Computed values

SevenNet-0 (machine-learned potential) run on monoclinic ordered In1.5Al0.5O3 (space group Cm, no. 8) finished: maximum zone-centre phonon frequency ω_max of the modelled cell = 660.6 1/cm
LDA run on tetragonal ordered AlSb0.5As0.5 (space group P-4m2, no. 115) finished: maximum zone-centre phonon frequency ω_max of the modelled cell = 377.7 1/cm, energy relative to the composition-weighted average of AlAs and AlSb in their F-43m forms = 33.71 meV atom⁻¹
PBE run on trigonal ordered In0.5Al0.5P (space group P3m1, no. 156) finished: maximum zone-centre phonon frequency ω_max of the modelled cell = 400.8 1/cm
PBEsol run on Sn3GeO8 (space group C222) finished: maximum zone-centre phonon frequency ω_max of the modelled cell = 786.8 1/cm, energy relative to the composition-weighted average of SnO2 and GeO2 in their I41/amd forms = 29.66 meV atom⁻¹
MACE-MPA-0 (machine-learned potential) run on cubic BaSrSnPbO6 (space group F-43m, no. 216) finished: maximum zone-centre phonon frequency ω_max of the modelled cell = 709.1 1/cm
PBE run on HfTiO4 (space group I41/amd) finished: maximum zone-centre phonon frequency ω_max of the modelled cell = 891.2 1/cm
revPBE+D3(BJ) run on tetragonal ordered CdSe0.5S0.5 (space group P-4m2, no. 115) finished: maximum zone-centre phonon frequency ω_max of the modelled cell = 277.4 1/cm, energy relative to the composition-weighted average of CdSe and CdS in their F-43m forms = 4.725 meV atom⁻¹
LDA run on InGa3Sb4 (space group P-43m) finished: maximum zone-centre phonon frequency ω_max of the modelled cell = 212.5 1/cm, energy relative to the composition-weighted average of InSb and GaSb in their F-43m forms = 13.30 meV atom⁻¹
MACE-MPA-0 (machine-learned potential) run on monoclinic Y2In2Sc4AlGa3N12 (space group C2, no. 5) finished: maximum zone-centre phonon frequency ω_max of the modelled cell = 589.1 1/cm, energy relative to the composition-weighted average of YInSc2Al2N6 and YInSc2Ga2N6 in their C2 forms = -4.593 meV atom⁻¹
PBEsol run on trigonal Al2InGa3As6 (space group P31m, no. 157) finished: maximum zone-centre phonon frequency ω_max of the modelled cell = 360.6 1/cm, energy relative to the composition-weighted average of InGaAs2 and AlGaAs2 in their P3m1 forms = -4.886 meV atom⁻¹
LDA run on cubic ordered Si0.875Ge0.125 (space group P-43m, no. 215) finished: maximum zone-centre phonon frequency ω_max of the modelled cell = 508.6 1/cm, mixing energy relative to Si and Ge in the Fd-3m structure = 4.206 meV atom⁻¹
r²SCAN run on ordered AlSe0.5S0.5, 2D sheet finished: maximum zone-centre phonon frequency ω_max of the modelled cell = 495.6 1/cm